DFT results

compound & case & method & remark & result \\
\hline
the aqueous cleavage of the Si-Si bond of SiF-Si across the dimer of a nine-atom cage cut from Si(100) and capped with H (a cluster model of silicon) by OH⁻ & 3 further explicit waters, etchant at 1 mol/L, associative path & r2SCAN-D4/SMD//B3LYP-D4 & this method missed its lab check & ΔGRC relative to isolated reactants (T = 25 °C) 30.7 kJ mol⁻¹; Gibbs free energy difference ΔG at 25 °C of transition state 1 (Si-O formation accompanied by H transfer) with respect to the sum of the isolated reactants 32.8 kJ mol⁻¹; Gibbs energy change from the separated reactants to the first intermediate (adduct) at 25 °C -27.0 kJ mol⁻¹; ΔG(TS2, Si–Si cleavage) vs. separated reactants at 25 °C -13.4 kJ mol⁻¹; relative Gibbs energy ΔG of INT2 (bond cleaved, incoming group bound to the central atom, 25 °C, separated reactants as zero) -32.0 kJ mol⁻¹; relative Gibbs energy of the third transition state (hydrogen transfer, 25 °C, separated reactants = 0) -31.3 kJ mol⁻¹ \\
water-induced Si–C bond rupture in a low-κ organosilicate modeled as a SiF₃-CH₃ cluster in aqueous solution & 3 further explicit waters, in pure water, associative path & ωB97M-V/SMD//B3LYP-D4 & this method missed its lab check & ΔGRC relative to isolated reactants (T = 25 °C) 22.9 kJ mol⁻¹; Gibbs free energy of the first transition state (Si-O bond formation) relative to the separated reactants at 25 °C 32.7 kJ mol⁻¹; Gibbs free energy of the intermediate (adduct) relative to the separated reactants at 25 °C 29.6 kJ mol⁻¹; relative Gibbs energy of TS2 at 25 °C (Si-C cleavage and 2 H transfers, separated reactants = 0) 152.8 kJ mol⁻¹; G_rel of the product complex (25 °C, reference: infinitely separated reactants) -55.6 kJ mol⁻¹ \\
Si-H cleavage reaction between the OH⁻ anion and SiGe in aqueous media (cluster model: SiH(GeH₃)F-H) & 3 further explicit waters, etchant at 1 mol/L, associative path & DLPNO-CCSD(T)/CBS//B3LYP-D4 plus ωB97M-V/SMD solvation & this method missed its lab check & ΔGRC relative to isolated reactants (T = 25 °C) 34.4 kJ mol⁻¹; Gibbs energy change from the separated reactants to the first intermediate (adduct) at 25 °C -17.7 kJ mol⁻¹; relative Gibbs energy ΔG of INT2 (bond cleaved, incoming group bound to the central atom, 25 °C, separated reactants as zero) 18.4 kJ mol⁻¹; G_rel of the product complex (25 °C, reference: infinitely separated reactants) -101.4 kJ mol⁻¹ \\
the aqueous cleavage of the Si-Si bond of SiH3-SiH3 (a cluster model of silicon) by HF & 3 further explicit waters, etchant at 1 mol/L, associative path & PBE0-D3(BJ)/SMD//B3LYP-D4 & this method missed its lab check & ΔGRC relative to isolated reactants (T = 25 °C) 28.3 kJ mol⁻¹; Gibbs free energy of the intermediate (adduct) relative to the separated reactants at 25 °C 84.8 kJ mol⁻¹; relative Gibbs energy of TS2 at 25 °C (Si-Si bond cleavage and 2 H transfers, separated reactants = 0) 107.5 kJ mol⁻¹; G_rel of the product complex (25 °C, reference: infinitely separated reactants) -38.1 kJ mol⁻¹ \\
aqueous reaction of H₃PO₄ with Si(NH₂)₃–NH₂ (a molecular model of silicon nitride) to cleave the Si–N linkage & 3 further explicit waters, etchant at 1 mol/L, associative path & PBE0-D3(BJ)/SMD//B3LYP-D4 & this method missed its lab check & ΔGRC relative to isolated reactants (T = 25 °C) -28.3 kJ mol⁻¹; Gibbs free energy difference ΔG at 25 °C of transition state 1 (Si-O formation accompanied by H transfer) with respect to the sum of the isolated reactants -4.7 kJ mol⁻¹; Gibbs energy change from the separated reactants to the first intermediate (adduct) at 25 °C -90.5 kJ mol⁻¹; G(INT2, adduct) − G(separated reactants) at 25 °C -90.2 kJ mol⁻¹; ΔG‡ of TS2 (2 H transfers) measured from the separated reactants at 25 °C -66.1 kJ mol⁻¹; relative free energy ΔG of the adduct INT3 at 25 °C with the separated reactants as reference -73.6 kJ mol⁻¹ \\
the aqueous cleavage of the Si-O bond of Si(CH3)2F-OSiH3 (a cluster model of a low-k organosilicate) by H3PO4 & 3 further explicit waters, etchant at 1 mol/L, associative path & ωB97M-V/C-PCM//B3LYP-D4 & this method missed its lab check & ΔGRC relative to isolated reactants (T = 25 °C) 32.3 kJ mol⁻¹; Gibbs free energy of the intermediate (adduct) relative to the separated reactants at 25 °C 89.1 kJ mol⁻¹; Gibbs free energy ΔG at 25 °C of the second transition state, involving cleavage of the Si–O bond and 3 hydrogen transfers, referenced to infinitely separated reactants 96.0 kJ mol⁻¹; G_rel of the product complex (25 °C, reference: infinitely separated reactants) 25.6 kJ mol⁻¹ \\
aqueous cleavage of the Si-H bond of Si(SiH3)3-H (a cluster model of silicon) by two HF & 3 further explicit waters, etchant at 1 mol/L, its parts already together, direct path with no adduct & ωB97M-V/C-PCM//B3LYP-D4 & this method missed its lab check & ΔGRC relative to isolated reactants (T = 25 °C) 40.8 kJ mol⁻¹; activation free energy ΔG‡ for Si–H scission with Si–F bond formation and 5 H transfers at 25 °C (referenced to infinitely separated reactants) 114.1 kJ mol⁻¹; G_rel of the product complex (25 °C, reference: infinitely separated reactants) -16.3 kJ mol⁻¹ \\
Si–O bond-breaking step in the wet etching of SiO₂ (modeled by the Si(OH)F₂-OSiH₃ cluster) by aqueous HF with acetic acid & 3 further explicit waters, etchant at 1 mol/L, its parts already together, associative path & r2SCAN-D4/SMD//B3LYP-D4 & this method missed its lab check & ΔGRC relative to isolated reactants (T = 25 °C) 12.4 kJ mol⁻¹; Gibbs free energy of the first transition state (Si-F bond formation) relative to the separated reactants at 25 °C 27.0 kJ mol⁻¹; Gibbs energy change from the separated reactants to the first intermediate (adduct) at 25 °C -1.1 kJ mol⁻¹; free energy of the hydrogen-transfer transition state TS2 with respect to the isolated reactants at 25 °C 18.7 kJ mol⁻¹; G(INT2, adduct) − G(separated reactants) at 25 °C 20.9 kJ mol⁻¹; G_rel of the product complex (25 °C, reference: infinitely separated reactants) 19.1 kJ mol⁻¹ \\
the aqueous cleavage of the Si-O bond of Si(OH)2-O in the ring Si(OH)2O(Si(OH)2O)3 (a cluster model of SiO2) by OH⁻ & 3 further explicit waters, etchant at 1 mol/L, associative path & LC-ωPBE-D3(BJ)/SMD//B3LYP-D4 & this method missed its lab check & ΔGRC relative to isolated reactants (T = 25 °C) -46.8 kJ mol⁻¹; Gibbs free energy difference ΔG at 25 °C of transition state 1 (Si-O formation accompanied by H transfer) with respect to the sum of the isolated reactants -1.7 kJ mol⁻¹; Gibbs free energy of the intermediate (adduct) relative to the separated reactants at 25 °C -7.5 kJ mol⁻¹; G_rel(TS2) at 25 °C (Si–O bond rupture, isolated reactants = 0) 9.6 kJ mol⁻¹; G_rel of the product complex (25 °C, reference: infinitely separated reactants) -32.0 kJ mol⁻¹ \\
P–O bond cleavage by H2O in the PSG cluster model PO(OH)₂-OSi(OH)₃ in aqueous solution & 3 further explicit waters, in pure water, associative path & ωB97M-V/SMD//B3LYP-D4 & this method missed its lab check & ΔGRC relative to isolated reactants (T = 25 °C) -23.6 kJ mol⁻¹; Gibbs free energy difference ΔG at 25 °C of transition state 1 (P-O formation accompanied by H transfer) with respect to the sum of the isolated reactants 114.3 kJ mol⁻¹; Gibbs energy change from the separated reactants to the first intermediate (adduct) at 25 °C 109.2 kJ mol⁻¹; G(INT2, adduct) − G(separated reactants) at 25 °C 74.9 kJ mol⁻¹; free energy of the third transition state (P-O bond breaking with hydrogen transfer) with respect to the isolated reactants at 25 °C 105.5 kJ mol⁻¹; G_rel of the product complex (25 °C, reference: infinitely separated reactants) 0.5 kJ mol⁻¹ \\
NH₃-mediated Ge–Si bond scission in the SiGe model cluster Ge(SiH₃)(OH)₂-SiH₃ in water & 3 further explicit waters, etchant at 1 mol/L, direct path with no adduct & LC-ωPBE-D3(BJ)/SMD//B3LYP-D4 & this method missed its lab check & ΔGRC relative to isolated reactants (T = 25 °C) 21.0 kJ mol⁻¹; ΔG of the intermediate vs. separated reactants (bond broken, new group bound to the center, 25 °C) 148.8 kJ mol⁻¹; free energy of the hydrogen-transfer transition state TS2 with respect to the isolated reactants at 25 °C 147.5 kJ mol⁻¹; G_rel of the product complex (25 °C, reference: infinitely separated reactants) 25.3 kJ mol⁻¹ \\
oxidation of the Si-Si bond in the silicon cluster model Si(OH)₃-SiH₃ by H₂O₂ in aqueous solution & no further explicit waters, etchant at 1 mol/L, multistep oxidation & ωB97M-V/SMD//B3LYP-D4 & this method missed its lab check & ΔGRC relative to isolated reactants (T = 25 °C) 20.9 kJ mol⁻¹; Gibbs free energy difference ΔG at 25 °C of transition state 1 (Si-O formation accompanied by H transfer) with respect to the sum of the isolated reactants 121.7 kJ mol⁻¹; Gibbs free energy of the intermediate (adduct) relative to the separated reactants at 25 °C 76.9 kJ mol⁻¹; free energy of the second transition state (Si–O bond forming, Si–Si and O–O bonds breaking, hydrogen transfer) with respect to the isolated reactants at 25 °C 104.0 kJ mol⁻¹; G_rel of the product complex (25 °C, reference: infinitely separated reactants) -538.1 kJ mol⁻¹ \\
the aqueous oxidation of the Si-H bond of SiH(SiH3)2-H (a cluster model of silicon) by H2O2 with F⁻ & 3 further explicit waters, etchant at 1 mol/L, its parts already together, multistep oxidation & DLPNO-CCSD(T)/CBS//B3LYP-D4 plus ωB97M-V/SMD solvation & this method missed its lab check & ΔGRC relative to isolated reactants (T = 25 °C) 24.5 kJ mol⁻¹; Gibbs free energy of the first transition state (Si-F bond formation) relative to the separated reactants at 25 °C 70.7 kJ mol⁻¹; Gibbs free energy of the intermediate (adduct) relative to the separated reactants at 25 °C 61.2 kJ mol⁻¹; ΔG‡ of TS2 for H transfer with O–H formation, Si–H cleavage and O–O cleavage at 25 °C, measured from the separated reactants 120.1 kJ mol⁻¹; G_rel of the product complex (25 °C, reference: infinitely separated reactants) -395.9 kJ mol⁻¹ \\
the aqueous cleavage of the Ge-O bond of Ge(GeH3)3-OH (a cluster model of germanium) by F⁻ & 3 further explicit waters, etchant at 1 mol/L, associative path & r2SCAN-D4/SMD//B3LYP-D4 & this method missed its lab check & ΔGRC relative to isolated reactants (T = 25 °C) 22.5 kJ mol⁻¹; Gibbs free energy of the intermediate (adduct) relative to the separated reactants at 25 °C 44.6 kJ mol⁻¹; ΔG(TS2, Ge–O cleavage + H transfer) vs. separated reactants at 25 °C 67.4 kJ mol⁻¹; G_rel of the product complex (25 °C, reference: infinitely separated reactants) 55.7 kJ mol⁻¹ \\
Ge-Ge bond oxidation by aqueous H₂O₂ in wet etching of germanium (modeled as a GeH(OH)₂-GeH₃ cluster) & 3 further explicit waters, etchant at 1 mol/L, multistep oxidation & ωB97M-V/SMD//B3LYP-D4 & this method missed its lab check & ΔGRC relative to isolated reactants (T = 25 °C) 20.1 kJ mol⁻¹; Gibbs free energy of the intermediate (adduct) relative to the separated reactants at 25 °C 88.4 kJ mol⁻¹; relative Gibbs energy of TS2 at 25 °C (forming Ge–O, breaking Ge–Ge and O–O, separated reactants = 0) 139.6 kJ mol⁻¹; G_rel of the product complex (25 °C, reference: infinitely separated reactants) -359.5 kJ mol⁻¹ \\
HF-mediated Si–Ge bond scission in the SiGe model cluster Si(GeH₃)₂(OH)-GeH₃ in water & 3 further explicit waters, etchant at 1 mol/L, associative path & r2SCAN-D4/SMD//B3LYP-D4 & this method missed its lab check & ΔGRC relative to isolated reactants (T = 25 °C) 17.1 kJ mol⁻¹; Gibbs energy change from the separated reactants to the first intermediate (adduct) at 25 °C 51.2 kJ mol⁻¹; G_rel(TS2) at 25 °C (Si–Ge bond rupture, isolated reactants = 0) 73.6 kJ mol⁻¹; relative Gibbs energy ΔG of INT2 (bond cleaved, incoming group bound to the central atom, 25 °C, separated reactants as zero) 60.0 kJ mol⁻¹; G_rel of the product complex (25 °C, reference: infinitely separated reactants) -64.5 kJ mol⁻¹ \\